2D heterostructure ZrSeS/HfSe₂ | HSE06 with r²SCAN's spin-orbit shift | calculated band gap Eg of the bottom layer: 1.13 eV | calculated band gap Eg of the top layer: 1.38 eV
2D heterostructure ZrS₂/Mo₀.₂₅W₀.₇₅Se₂ | HSE06 with r²SCAN's spin-orbit shift | calculated band gap Eg of the bottom layer: 1.74 eV | calculated band gap Eg of the top layer: 1.98 eV
Bi2Te2S on ZrNBr | HSE06 with r²SCAN's spin-orbit shift | calculated band gap Eg of the bottom layer: 2.58 eV
2D heterostructure BiBrTe/antimonene | HSE06 with r²SCAN's spin-orbit shift | calculated band gap Eg of the bottom layer: 1.47 eV | calculated band gap Eg of the top layer: 1.41 eV
HfS2 on ZrS2 | HSE06 with r²SCAN's spin-orbit shift | calculated band gap Eg of the bottom layer: 1.98 eV | calculated band gap Eg of the top layer: 2.01 eV
2D heterostructure PtSTe/PtSeS | HSE06 with r²SCAN's spin-orbit shift | calculated band gap Eg of the bottom layer: 2.11 eV | calculated band gap Eg of the top layer: 1.23 eV
2D heterostructure BiOBr/WSi₂N₄ | HSE06 with r²SCAN's spin-orbit shift | calculated band gap Eg of the bottom layer: 2.73 eV | calculated band gap Eg of the top layer: 3.08 eV
PtTe2 on Mo0.5W0.5Se2 | HSE06 with r²SCAN's spin-orbit shift | calculated band gap Eg of the bottom layer: 1.76 eV | calculated band gap Eg of the top layer: 0.646 eV